compound; system; functional; remark; Eth (thermochemical, 0 K) [eV]
gas-phase dissociative ionization e⁻ + SnH2(NCMe) → SnH(NCMe) + H⁺ + 2 e⁻; NCMe: acetonitrile; PBE0-D3(BJ)//ωB97X-D3(BJ); not checked against measurements; 16.22
the gas-phase dissociative electron attachment e⁻ + TeO2 → TeO + O⁻; -; B2GP-PLYP-D3(BJ)//ωB97X-D3(BJ); not checked against measurements; 2.39
gas-phase dissociative ionization e⁻ + ZrCpMe → ZrMe⁺ + Cp + 2 e⁻; -; PBE0-D3(BJ)//ωB97X-D3(BJ); not checked against measurements; 10.70
electron-impact ion-pair formation of Mg⁺ and O⁻ from gas-phase MgO; -; ωB97M-V//ωB97X-D3(BJ); "not checked against measurements; spin-contaminated"; 8.32
dissociative attachment process e + YFCl2 → Cl + YFCl⁻ in the gas phase; -; CCSD(T)//ωB97X-D3(BJ); not checked against measurements; 3.78
dissociation of an isolated MoClBr4 molecule into MoBr4 and Cl⁻ upon capture of a free electron; -; ωB97M-V//ωB97X-D3(BJ); not checked against measurements; -1.92
dissociation of an isolated FeI2 molecule into FeI and I⁻ upon capture of a free electron; -; B2GP-PLYP-D3(BJ)//ωB97X-D3(BJ); "not checked against measurements; a ground state's spin is unsure"; 0.44
gas-phase dissociative ionization e⁻ + Hf(SiMe3)(OMe)3 → Hf(OMe)3⁺ + SiMe3 + 2 e⁻; -; ωB97M-V//ωB97X-D3(BJ); not checked against measurements; 8.81
gas-phase dissociative ionization e⁻ + SiCl(NHMe) → SiCl + NHMe⁺ (rearranged) + 2 e⁻; -; CCSD(T)//ωB97X-D3(BJ); not checked against measurements; 10.26
dissociative attachment process e + ReO3Br → O + ReO2Br⁻ in the gas phase; -; CCSD(T)//ωB97X-D3(BJ); "not checked against measurements; a large triples correction"; 3.48
gas-phase dissociative ionization e⁻ + GaMe2(NiPr2) → GaMe(NiPr2)⁺ + CH3 + 2 e⁻; -; r²SCAN-D4//ωB97X-D3(BJ); not checked against measurements; 8.48
gas-phase dissociative electron attachment e⁻ + Rh(hfac)(cod) → Rh(cod) + hfac⁻; cod: 1,5-cyclooctadiene, hfac: hexafluoroacetylacetonato; B2GP-PLYP-D3(BJ)//ωB97X-D3(BJ); not checked against measurements; 0.81
the gas-phase ion-pair formation e⁻ + Ti(SH) → Ti⁺ + SH⁻ + e⁻; -; ωB97M-V//ωB97X-D3(BJ); "not checked against measurements; unsure, as CCSD(T) disagrees"; 7.42
gas-phase dissociative ionization e⁻ + GaMe3(NCMe) → GaMe3 + MeCN⁺ + 2 e⁻; NCMe: acetonitrile; r²SCAN-D4//ωB97X-D3(BJ); not checked against measurements; 12.14
O2CH⁻ formation via Mo atom loss upon electron attachment to gas-phase Mo(O2CH); -; r²SCAN-D4//ωB97X-D3(BJ); not checked against measurements; 0.20
the gas-phase dissociative electron attachment e⁻ + SeH(CF3) → SeH + CF3⁻; -; PBE0-D3(BJ)//ωB97X-D3(BJ); not checked against measurements; 1.14
the gas-phase dissociative electron attachment e⁻ + CHF2Br → CHFBr + F⁻; -; B2GP-PLYP-D3(BJ)//ωB97X-D3(BJ); not checked against measurements; 1.58
gas-phase dissociative electron attachment e⁻ + Mo(MeCp)(NO) → Mo(MeCp) + NO⁻; -; r²SCAN-D4//ωB97X-D3(BJ); "not checked against measurements; a ground state's spin is unsure"; 3.54
the gas-phase dissociative ionization e⁻ + IrCp(C2H4)(CO) → IrCp(CO) + C2H4⁺ + 2 e⁻; -; B2GP-PLYP-D3(BJ)//ωB97X-D3(BJ); "not checked against measurements; a ground state's spin is unsure"; 13.16
gas-phase dissociative ionization e⁻ + SiH3(StBu) → SiH3⁺ + StBu + 2 e⁻; -; ωB97M-V//ωB97X-D3(BJ); not checked against measurements; 11.62
gas-phase dissociative electron attachment e⁻ + InMe(AsH3) → In(AsH3)⁻ + CH3; -; B2GP-PLYP-D3(BJ)//ωB97X-D3(BJ); not checked against measurements; 1.87
dissociative attachment process e + CHFBr2 → Br + CHFBr⁻ in the gas phase; -; r²SCAN-D4//ωB97X-D3(BJ); not checked against measurements; 1.47
GeBrI2⁺ formation from gas-phase GeBrI3 (e⁻ + GeBrI3 → GeBrI2⁺ + I + 2e⁻); -; B2GP-PLYP-D3(BJ)//ωB97X-D3(BJ); not checked against measurements; 10.05
the gas-phase dissociative electron attachment e⁻ + SnH(NH2) → SnH⁻ + NH2; -; B2GP-PLYP-D3(BJ)//ωB97X-D3(BJ); not checked against measurements; 2.10
the gas-phase ion-pair formation e⁻ + SnCl2Br → SnCl2⁺ + Br⁻ + e⁻; -; r²SCAN-D4//ωB97X-D3(BJ); not checked against measurements; 8.04
YF⁺ formation from gas-phase YOF (e⁻ + YOF → YF⁺ + O + 2e⁻); -; ωB97M-V//ωB97X-D3(BJ); not checked against measurements; 12.71
electron-induced loss of a singly charged chlorine cation from gas-phase InFCl leaving neutral InF and 2 free electrons; -; ωB97M-V//ωB97X-D3(BJ); not checked against measurements; 14.72
gas-phase dissociative ionization e⁻ + Ti(MeCp)F3 → TiF3 + MeCp⁺ + 2 e⁻; -; r²SCAN-D4//ωB97X-D3(BJ); "not checked against measurements; a ground state's spin is unsure"; 11.10
gas-phase ion-pair formation e⁻ + Mg(EtCp) → Mg⁺ + EtCp⁻ + e⁻; -; ωB97M-V//ωB97X-D3(BJ); not checked against measurements; 7.63
the gas-phase dissociative ionization e⁻ + IrO(OH) → IrO + OH⁺ + 2 e⁻; -; CCSD(T)//ωB97X-D3(BJ); "not checked against measurements; some of this molecule's thresholds have a large triples correction; a ground state's spin is unsure"; 17.71
the gas-phase dissociative electron attachment e⁻ + P(CF3) → P + CF3⁻; -; PBE0-D3(BJ)//ωB97X-D3(BJ); not checked against measurements; 1.11
gas-phase dissociative ionization e⁻ + BF3(SMe2) → BF3 + Me2S⁺ + 2 e⁻; -; CCSD(T)//ωB97X-D3(BJ); not checked against measurements; 9.02